{"formula": "NiAl(110)/wz-AlN(0001)/NiAl(110) stack in short circuit", "case": "8 cation planes thick, CsCl-type NiAl strained to fit the film, abrupt single-domain model, polarized from bottom to top, with one N moved from the film's outermost layer into the electrode at the top interface, one per 42 Å², neutral cell", "xc": "r²SCAN+rVV10", "remark": "not checked against measurements; the electrode is strained by up to 6.0%", "number of electrons donated by the defect to the bottom electrode's own atoms (Bader analysis)": 0.04, "ΔNe (Bader, defect to top electrode's own atoms)": -1.49, "Bader atomic charge of the relocated N [e]": -2.21, "depth of the moved N beyond the electrode's first metal plane [Å]": 1.11}